Zr4IrRh2Co (Pm, no. 6) was studied in HSEsol (remark: doubtful: it includes the strain energy of another functional's geometry), where its energy relative to the composition-weighted average of Zr4Rh3Co and Zr4Ir3Co in their Pm forms equals -6.460 meV atom⁻¹.